DFT results

Compound, Symmetry, Case, Theory, Remark, Result
GdCu2O4, I41/a, "neutral H in an interstitial position, simulation box of 28 atoms", HISS, -, net spin moment of the cell 33 μB; largest spin moment on one atom 6.949 μB
WO3, Pm-3m, "Mn substituting for W, 1 in 8", r2SCAN+rVV10, doubtful: the cell isn't fully relaxed, net spin moment of the cell 5 μB; largest spin moment on one atom 2.566 μB
In2GaP3, Pmn21, "neutral Ga-on-P antisite defect (next to 4 In), simulation box of 24 atoms", DFT (LDA), doubtful, net spin moment of the cell 0.000 μB
HfNb2Cr2N5, R3m, "Co atom occupying a Cr lattice site (site 1 of 2), 1 out of 8", hybrid DFT (HSE06), "doubtful: the cells may differ in a second way, such as a distortion that only some of them made, so their differences needn't come from the stated change", net spin moment of the cell 19.7 μB
MgAgCl3, R-3, "neutral Ag vacancy, simulation box of 40 atoms", RS-DDH, -, net spin moment of the cell 1 μB
InGa3TeSe3, P3m1, "Sb atom occupying a Se lattice site (site 2 of 3), 1 out of 12", r2SCAN+D3(BJ), "doubtful: the moment doesn't fit the electron count, so bands are partly filled on this k-mesh", net spin moment of the cell 0.556 μB; largest spin moment on one atom 0.054 μB
Li3NbO4, I-43m, "Ga atom occupying a Nb lattice site, 1 out of 4", r2SCAN+D3(BJ), -, net spin moment of the cell 2 μB; largest spin moment on one atom 0.569 μB
Rb2NaTlF6, Fm-3m, "neutral Tl vacancy, simulation box of 40 atoms", r2SCAN+D3(BJ), doubtful: the cell's symmetry or starting geometry may have kept it from a lower structure, net spin moment of the cell 3 μB; largest spin moment on one atom 0.462 μB